Calculated properties

When cubic antiperovskite Ca3SnO (T = 300 K) is calculated with r2SCAN meta-GGA, the frequency at 50% cumulative lattice thermal conductivity is 84 cm-1 and the frequency at 90% cumulative lattice thermal conductivity is 211 cm-1. When CoSi3P3 (space group P21) (at 600 K) is calculated with r2SCAN meta-GGA, the frequency at 50% cumulative lattice thermal conductivity is 97 cm-1 and the frequency at 90% cumulative lattice thermal conductivity is 173 cm-1. When YBiO3 (space group Pnma) (at 300 K) is calculated with r2SCAN meta-GGA, the frequency at 50% cumulative lattice thermal conductivity is 49 cm-1 and the frequency at 90% cumulative lattice thermal conductivity is 178 cm-1. When BaCaGaF7 (space group P2/c) (at 300 K) is calculated with r2SCAN meta-GGA, the frequency at 50% cumulative lattice thermal conductivity is 44 cm-1 and the frequency at 90% cumulative lattice thermal conductivity is 170 cm-1. When double perovskite NaCa2IO6 (T = 600 K) is calculated with r2SCAN meta-GGA, the frequency at 50% cumulative lattice thermal conductivity is 62 cm-1 and the frequency at 90% cumulative lattice thermal conductivity is 240 cm-1. When WGe2 (space group Pnma) (at 600 K) is calculated with r2SCAN meta-GGA, the frequency at 50% cumulative lattice thermal conductivity is 90 cm-1 and the frequency at 90% cumulative lattice thermal conductivity is 172 cm-1. When BaSrSi (space group Pnma) (T = 600 K) is calculated with r2SCAN meta-GGA, the frequency at 50% cumulative lattice thermal conductivity is 29 cm-1 and the frequency at 90% cumulative lattice thermal conductivity is 90 cm-1. When SrGaPO (space group P63mc) (at 600 K) is calculated with r2SCAN meta-GGA, the frequency at 50% cumulative lattice thermal conductivity is 70 cm-1 and the frequency at 90% cumulative lattice thermal conductivity is 156 cm-1. When CuInW2O8 (space group C2/c) (T = 300 K) is calculated with r2SCAN meta-GGA, the frequency at 50% cumulative lattice thermal conductivity is 53 cm-1 and the frequency at 90% cumulative lattice thermal conductivity is 274 cm-1. We ran r2SCAN+rVV10 on ordered CuGa0.5Al0.5Te2 (space group I-4) (T = 300 K) and found that its frequency at 50% cumulative lattice thermal conductivity is 32 cm-1 and its frequency at 90% cumulative lattice thermal conductivity is 73 cm-1. When FeGa2S4 (iron thiogallate) (space group I-42m) (T = 300 K) is calculated with r2SCAN meta-GGA, the frequency at 50% cumulative lattice thermal conductivity is 52 cm-1 and the frequency at 90% cumulative lattice thermal conductivity is 108 cm-1. When VP2O7 (space group Fdd2) (at 600 K) is calculated with r2SCAN+U, the frequency at 50% cumulative lattice thermal conductivity is 100 cm-1 and the frequency at 90% cumulative lattice thermal conductivity is 717 cm-1. When RuIrF6 (space group P312) (T = 600 K) is calculated with r2SCAN meta-GGA, the frequency at 50% cumulative lattice thermal conductivity is 62 cm-1 and the frequency at 90% cumulative lattice thermal conductivity is 120 cm-1. We ran r2SCAN+U on NiTi2O5 (space group C2/c) (at 300 K) and found that its frequency at 50% cumulative lattice thermal conductivity is 83 cm-1 and its frequency at 90% cumulative lattice thermal conductivity is 224 cm-1. When Ni5O8 (space group R-3m) (at 600 K) is calculated with r2SCAN+U, the frequency at 50% cumulative lattice thermal conductivity is 105 cm-1 and the frequency at 90% cumulative lattice thermal conductivity is 324 cm-1. We ran r2SCAN meta-GGA on LaNiBi (space group F-43m) (T = 600 K) and found that its frequency at 50% cumulative lattice thermal conductivity is 63 cm-1 and its frequency at 90% cumulative lattice thermal conductivity is 90 cm-1. When Tl2Te3O7 (space group P-1) (T = 300 K) is calculated with r2SCAN meta-GGA, the frequency at 50% cumulative lattice thermal conductivity is 40 cm-1 and the frequency at 90% cumulative lattice thermal conductivity is 406 cm-1. When Sr2IrO4 (space group I41/acd) (at 300 K) is calculated with r2SCAN meta-GGA, the frequency at 50% cumulative lattice thermal conductivity is 64 cm-1 and the frequency at 90% cumulative lattice thermal conductivity is 184 cm-1. We ran r2SCAN meta-GGA on Mg2ZnRuO6 (space group R3) (T = 600 K) and found that its frequency at 50% cumulative lattice thermal conductivity is 63 cm-1 and its frequency at 90% cumulative lattice thermal conductivity is 247 cm-1. When Ca3N2 (calcium nitride) (space group C2/m) (T = 300 K) is calculated with r2SCAN meta-GGA, the frequency at 50% cumulative lattice thermal conductivity is 81 cm-1 and the frequency at 90% cumulative lattice thermal conductivity is 255 cm-1. When Sr4RhTaO8 (space group Cmmm) (T = 300 K) is calculated with r2SCAN meta-GGA, the frequency at 50% cumulative lattice thermal conductivity is 71 cm-1 and the frequency at 90% cumulative lattice thermal conductivity is 417 cm-1. We ran r2SCAN+rVV10 on AgCuZnGeTe4 (space group I-4) (T = 300 K) and found that its frequency at 50% cumulative lattice thermal conductivity is 27 cm-1 and its frequency at 90% cumulative lattice thermal conductivity is 76 cm-1. We ran r2SCAN meta-GGA on ScAlO3 perovskite (space group Pnma) (at 300 K) and found that its frequency at 50% cumulative lattice thermal conductivity is 110 cm-1 and its frequency at 90% cumulative lattice thermal conductivity is 348 cm-1. When Fe3VSe4 (space group P-4) (T = 300 K) is calculated with r2SCAN meta-GGA, the frequency at 50% cumulative lattice thermal conductivity is 35 cm-1 and the frequency at 90% cumulative lattice thermal conductivity is 73 cm-1.